When Li on Ga's site next to Sn on Ga's site in beta-Ga2O3 [C2/m] (charge +1, spin 1, on the Ga site with 4 O at a mean 1.84 Å and the Ga site with 6 O at a mean 2.00 Å, about Cs symmetry, nucleus: Ga with 4 O at 1.82 to 1.86 Å, 3.3 Å from the atom with the most spin) is calculated with PBEsol on HSE06 geometries, the C_Q(⁶⁹Ga) is -18.2 MHz and the net spin within the atom's Voronoi cell is -0.002 electrons. When a Sc atom occupying a Ga lattice site neighboring an As atom occupying a N lattice site (Sc_Ga–As_N) in wurtzite GaN [P63mc, hexagonal] (charge +2, spin 1, about Cs symmetry, nucleus: Ga with 3 N at 1.89 to 1.91 Å and 1 As at 2.41 Å, 2.41 Å from the atom with the most spin, mean of 2 alike) is calculated with PBEsol on HSE06 geometries, the C_Q(⁶⁹Ga) is 43.9 MHz and the net spin within the atom's Voronoi cell is 0.058 electrons.